Calculated properties

* TiWSi2 [Pmn2_1]: r2SCAN (remark: doubtful: the average over energy may be far from the value at the Fermi level itself, and can even change the other way) density of states within about 0.2 eV of the Fermi energy 0.413 states/eV per atom